DFT results

When the reaction Si-O + HBr → Si-Br + H-O of one molecule with one Si-O bond in carbon-doped oxide (SiCOH) with one CH3 for every three Si (amorphous Si30C10O55H30 model) (for one 1.65 Å Si–O bond selected for low transition-state energy, attacked Si coordinated by 3 O and 1 C, leaving O by 2 Si, Si–O–Si angle 122°) is calculated with r2SCAN+rVV10 (remark: the glass is a bond-switching model), the ZPE correction to the energy of the unreacted molecule next to the bond (relative to the free gas and bare glass) is 0.04 eV and the ZPE correction to ΔE_rxn (relative to the separated gas molecule and glass) is 0.12 eV. When the second TS in the Si-Ge bond-breaking reaction of the SiGe model cluster SiH(OH)2-GeH3 with NH2O⁻(aq) (3 further explicit waters, etchant at 1 mol/L, associative path; at this point: Si-Ge breaks) is calculated with ωB97M-V/SMD//B3LYP-D4, the Wiberg index of the scissile Si–Ge bond to the leaving group is 0.49, the charge of the central Si in Knizia's intrinsic atomic orbital scheme is 1.47 e and the IAO charge on the leaving Ge is -0.21 e. We ran HSE06 on r2SCAN geometries on an O atom (bonded to 3 In and 1 Zn; 3.10 Å from the defect) at an O vacancy (charge 0; the missing O was bonded to 4 In; nearest metals In at 1.8 Å, In at 2.1 Å, In at 2.2 Å, In at 2.8 Å and In at 3.5 Å) in amorphous In-Ga-Zn-O (In:Ga:Zn = 4:1:1) (remark: such values missed their lab check; a learned potential made the glass; includes a lasting rearrangement of the glass) and found that its electric quadrupole coupling constant C_Q of the O-17 nucleus is -2.81 MHz. We ran LAK with a full core hole on r2SCAN geometries on an O atom (neighbours Ga at 1.81 Å (which has 4 O), Ga at 1.90 Å (3 O), Ga at 2.04 Å (5 O); 2.89 Å from the defect) at an O vacancy (charge 0; the missing O was bonded to 1 In and 2 Ga; nearest metals Ga at 1.3 Å, Ga at 1.6 Å, In at 2.2 Å, In at 3.4 Å and Ga at 3.4 Å) in amorphous In-Ga-Zn-O (In:Ga:Zn = 1:4:1) (1 eV line broadening, absolute energy scale set by the measured peak of ZnO) (remark: such values missed their lab check; a learned potential made the glass) and found that its O K-edge absorption onset at a cross section of 0.25 Mb is 532.18 eV, its O K-edge XAS centroid (528–548 eV) is 538.65 eV, its energy of the 1st of 2 peaks in the oxygen K-edge X-ray absorption spectrum is 534.4 eV and its O K-edge absorption peak energy (2nd of 2 peaks) is 537.3 eV. When a C atom (bonded to O and 2 C, and to Pd of the surface; C-O 1.32 Å, C-C 1.46 to 1.51 Å, C-surface Pd 2.19 Å) of intact adsorbed acetylacetone (enol) on bare Pd(111) slab (at a coverage of 0.95/nm²) is calculated with r2SCAN ΔSCF on r2SCAN+rVV10 geometries (remark: not checked against measurements), the core-level C 1s binding-energy shift (relative to C bonded to O and 2 C in gaseous Hacac, 1.25, 1.43 and 1.50 Å from its heavy neighbours, after adding the adsorbate-free surface's work function) is -2.07 eV, the initial-state part of the C 1s shift (relative to C bonded to O and 2 C in gaseous Hacac, 1.25, 1.43 and 1.50 Å from its heavy neighbours, after adding the adsorbate-free surface's work function) is 1.24 eV and the final-state (screening) part of the C 1s shift (relative to C bonded to O and 2 C in gaseous Hacac, 1.25, 1.43 and 1.50 Å from its heavy neighbours, after adding the adsorbate-free surface's work function) is -3.31 eV. When cleavage through a sheet of In on Cu sites in the (111) plane of copper in Fm-3m, no. 225 (In coverage of the plane 18.09 atoms nm⁻² or 1 per primitive 1×1 cell, no net cell charge, cleavage through a 2.06 Å interlayer gap) is calculated with r2SCAN+rVV10 on r2SCAN geometries (remark: not checked against measurements), the change in rigid work of separation per In atom relative to the pure crystal is -0.69 eV, the σ_max of the rigid traction–separation curve (estimated at the r²SCAN peak position) is 9.07 GPa and the peak traction change Δσ_max/σ_max,0 relative to the pure crystal (estimated at the r²SCAN peak opening) is -62.3 %. When the etch step (*Ge)3GeCl + Cl2(g) → (*Ge)2GeCl2 + *GeCl (Cl2 breaking the Ge-Ge back bond) on Ge(111) with a monolayer of H (one on each outermost Ge atom) (1.25 nm² surface cell) is calculated with r2SCAN+rVV10 (remark: not checked against measurements), the energy of adsorption before reaction (negative = favourable) is -0.27 eV. We ran harmonic transition-state theory on r2SCAN+rVV10//rev-vdW-DF2 on the reaction TiBr4* + SiCl3* → TiBr3* + SiBrCl3* on Si/Ti-terminated C54-TiSi2(131) (axes a < b < c) (remark: the same calculation in rev-vdW-DF2 missed its lab check on barriers; further bonds break past the saddle) and found that its base-10 logarithm of the per-site forward rate constant in s⁻¹ at 300 °C and unit coverages is -0.2 and its base-10 logarithm of the per-site forward rate constant in s⁻¹ at 400 °C and unit coverages is 2.0. We ran PBE0-D3(BJ)//ωB97X-D3(BJ) on the gas-phase protolysis Rh(C2H4)2(acac) + N2H4 → Rh(NH2NH)(C2H4)2 + Hacac (Hacac: acetylacetone (enol), acac: acetylacetonate) (remark: the same calculation in ωB97M-V missed its lab check on activation energies; a lower saddle may exist) and found that its enthalpy of activation at 298 K (singlet pathway, from separated reactants) is 84.2 kJ mol⁻¹. When interstitial H in amorphous In-Sc oxide (In:Sc = 5:1) (mean over sites, Fermi level at the conduction band minimum, against ½H2) is calculated with DFT (r2SCAN) (remark: a learned potential made the glass; not checked against measurements; some of its traps are shallow in r2SCAN, and may ionise in a larger cell), the ΔEf (charge -1) is 0.88 eV. We ran optB88-vdW//rev-vdW-DF2 on SiH2Cl2* → SiHCl2* + H* on Co/Si-terminated CoSi(100) with 1.9 EtCp/nm² preadsorbed (surface cell area 1.56 nm²) (remark: the same calculation in rev-vdW-DF2 missed its lab check on clean surfaces' barriers; the clean surface's value is doubtful; the clean surface's cell may differ in width) and found that its ΔETS relative to the clean surface (gas-phase reference for both) is -0.24 eV. We ran ωB97M-V/C-PCM//B3LYP-D4 on Nb-N scission by HCl at an oxidized Nb nitride surface (aqueous, cluster model NbO(OH)2-NHNbO(OH)2) (3 more waters included explicitly, 1 mol dm⁻³ etchant with its components already associated, metal first takes up the new ligand) (remark: this method missed its lab check; the change with temperature is unreliable; the metal has fewer neighbors than in many solids, so may react far more easily than its film; the metal may hold too few waters; ωB97M-V's barriers on metals are below measured ones; forms with a further bridge, which can be much lower, were left out) and found that its log₁₀(k_TST/s⁻¹) per bond (80 °C, [preassociated etchant] = 1 M) is 8.2.